HSE06+TS (on r2SCAN+rVV10's structures) run on Sb2TeSe2 (space group C2/m), scheme: MBD-FI, parts: chains finished: interchain binding energy (HSE06+TS) = 379 meV/Å